First-principles data

TaZnHfOx glass (Ta:Zn:Hf = 51:35:14)
functional: r²SCAN with HSE06's shift
remark: a learned potential made the glass
calculated optical band gap E_g from the Tauc plot: 4.67 eV
real part of the refractive index at 633 nm: 2.085

LaHfZrSiOx glass (La:Hf:Zr:Si = 34:31:25:10)
functional: r²SCAN with HSE06's shift
remark: a learned potential made the glass
calculated optical band gap E_g from the Tauc plot: 5.43 eV
real part of the refractive index at 633 nm: 2.039

amorphous Ge27Sb19Se54
functional: r²SCAN with HSE06's shift
remark: a learned potential made the glass; this method failed a lab check: Tauc gap, between like materials
calculated optical band gap E_g from the Tauc plot: 1.04 eV

AlHfYOx glass (Al:Hf:Y = 42:36:22)
functional: r²SCAN with HSE06's shift
remark: a learned potential made the glass
calculated optical band gap E_g from the Tauc plot: 5.80 eV
real part of the refractive index at 633 nm: 1.919

amorphous Ca50Si50 oxynitride with 47% N
functional: r²SCAN with HSE06's shift
remark: a learned potential made the glass
calculated optical band gap E_g from the Tauc plot: 4.34 eV
real part of the refractive index at 633 nm: 1.859

ZrHfPbOx glass (Zr:Hf:Pb = 47:27:26)
functional: r²SCAN with HSE06's shift
remark: a learned potential made the glass
calculated optical band gap E_g from the Tauc plot: 3.83 eV
real part of the refractive index at 633 nm: 2.198

TaSiHfOx glass (Ta:Si:Hf = 79:13:8)
functional: r²SCAN with HSE06's shift
remark: a learned potential made the glass
calculated optical band gap E_g from the Tauc plot: 4.78 eV
real part of the refractive index at 633 nm: 1.976

SiBMgOx glass (Si:B:Mg = 54:27:19)
functional: r²SCAN with HSE06's shift
remark: a learned potential made the glass
calculated optical band gap E_g from the Tauc plot: 7.00 eV
real part of the refractive index at 633 nm: 1.504